According to MACE-MPA-0 (machine-learned potential), the neutral point defect V_Al in tetragonal Al4AsPSb2 (space group I-4) (relative to the pure elements, supercell of 40 atoms) has an energy of formation of 2.06 eV.
According to GGA-PBEsol, the neutral point defect Zn_V in tetragonal Ir3V2Zn (space group P4/mmm) (relative to the pure elements, supercell of 24 atoms) has an energy of formation of 0.77 eV.
At the r2SCAN+SOC level, the neutral point defect Ru_Au in tetragonal AuRuZn2 (space group P4/mmm) (relative to the pure elements, supercell of 32 atoms) (remark: doubtful: it includes the strain energy of another functional's geometry) shows an energy of formation of 1.94 eV.
At the r²SCAN level, the neutral point defect Al_V (site 1 of 2) in hexagonal AlC2MgV4 (space group P-6m2) (relative to the pure elements, supercell of 32 atoms) shows an energy of formation of 1.48 eV.
According to GGA-PBEsol, the neutral point defect C_i in hexagonal MoN6TaW4 (space group P-6m2) (relative to the pure elements, supercell of 48 atoms) has an energy of formation of 2.60 eV.
According to PET-OMat-S (machine-learned potential), the neutral point defect Ba_La in tetragonal BaLaTe2 (space group P4/mmm) (relative to the pure elements, supercell of 32 atoms) has an energy of formation of -0.65 eV.
At the PET-OMAD-S (machine-learned potential) level, the neutral point defect V_Ag in tetragonal AgMgPd2 (space group P4/mmm) (relative to the pure elements, supercell of 32 atoms) shows an energy of formation of 1.62 eV.
At the r²SCAN level, the neutral point defect V_Se (site 2 of 3) in a sheet of HfSSe3Sn (relative to the pure elements, supercell of 24 atoms) shows an energy of formation of 1.18 eV.
According to PBEsol+D3(BJ), the neutral point defect Li_i in monoclinic Br3Hg2Te (space group P2_1/c) (relative to the pure elements, supercell of 24 atoms) (remark: doubtful: it includes the strain energy of another functional's geometry) has an energy of formation of -1.40 eV.
At the GGA-PBEsol level, the neutral point defect V_I in a sheet of CoITe (relative to the pure elements, supercell of 36 atoms) shows an energy of formation of 1.75 eV.
According to r²SCAN, a neutral Zr vacancy in Pb2ZrTiO6 (space group Cm) (40-atom cell, from the pure elements) has an energy of formation of 14.64 eV.
At the HSE level, the neutral point defect V_S (next to 3 Al and 1 Ga) in a sheet of AlGaS3 (relative to the pure elements, supercell of 20 atoms) shows an energy of formation of 2.72 eV.
According to MS-B86bl, the neutral point defect Cu_Te (next to 2 Co and 2 Cu) in rhombohedral Co3Cu3Te8 (space group R-3m) (relative to the pure elements, supercell of 28 atoms) (remark: doubtful: it includes the strain energy of another functional's geometry) has an energy of formation of 2.24 eV.
According to HSE, the neutral point defect v_Ta (site 2 of 2) in hexagonal N6NbTa2V3 (space group P-6) (relative to the pure elements, supercell of 36 atoms) (remark: doubtful: it includes the strain energy of another functional's geometry) has an energy of formation of 5.36 eV.
According to LDA, the neutral point defect Li_i in hexagonal Bi2Ge2Te5 (space group P-3m1) (relative to the pure elements, supercell of 36 atoms) (remark: doubtful: it includes the strain energy of another functional's geometry) has an energy of formation of -1.18 eV.
At the HSE level, the neutral point defect H_i in orthorhombic AsIn4Sb3 (space group Pmm2) (relative to the pure elements, supercell of 32 atoms) (remark: doubtful: it includes the strain energy of another functional's geometry) shows an energy of formation of 1.14 eV.
According to MACE-MPA-0+D3(BJ) (machine-learned potential), the neutral point defect H_i in rhombohedral Cl6Na2PbSr (space group R3) (relative to the pure elements, supercell of 40 atoms) has an energy of formation of 1.33 eV.
At the GGA-PBEsol level, the neutral point defect C_i in rhombohedral Fe4Ga2Ni (space group R-3m) (relative to the pure elements, supercell of 28 atoms) shows an energy of formation of 1.52 eV.
According to vdW-DF-cx, the neutral point defect V_Ba (site 2 of 2) in trigonal Ba3Fe2O9Y (space group P-3m1) (relative to the pure elements, supercell of 30 atoms) (remark: doubtful: it includes the strain energy of another functional's geometry) has an energy of formation of 8.63 eV.
At the rev-vdW-DF2 level, a neutral In vacancy (site 2 of 2) in Cu4In3AlO8 (space group P-3m1) (48-atom cell, from the pure elements) (remark: doubtful: it includes the strain energy of another functional's geometry) shows an energy of formation of 6.02 eV.
According to r²SCAN, a neutral In interstitial in In2Ga4N5As (space group P3) (36-atom cell, from the pure elements) has an energy of formation of 7.78 eV.
According to r²SCAN, the neutral point defect v_Cl in trigonal AgCl6K2V (space group P-3m1) (relative to the pure elements, supercell of 30 atoms) (remark: doubtful: the reference from which the result counts may be unsound) has an energy of formation of 1.66 eV.
According to GGA-PBEsol, the neutral point defect Co_Ir in rhombohedral Co3Hf4Ir (space group R-3m) (relative to the pure elements, supercell of 32 atoms) has an energy of formation of 1.05 eV.
According to LDA, the neutral point defect Cu_Ni in triclinic Cu13Ni2 (space group P-1) (30-atom supercell, Cu-rich conditions) (remark: doubtful: it includes the strain energy of another functional's geometry) has an energy of formation of 0.07 eV.